DFT (r2SCAN) gives V7WMo4Pd4 intermetallic [I4mm] (remark: doubtful: the average over energy may be far from the value at the Fermi level itself, and can even change the other way) a density of states within about 0.4 eV of the Fermi level of 0.701 states/eV per atom.
DFT (r2SCAN) gives neutral titanium on the iridium site in ScTiIrNi intermetallic [F-43m] (32 atoms per supercell) a density of states within about 0.4 eV of the Fermi level of 0.787 states/eV per atom, a spin polarisation near the Fermi level of 4.35 %, a net spin moment of the cell of 6.325 μB and a largest spin moment on one atom of 1.548 μB.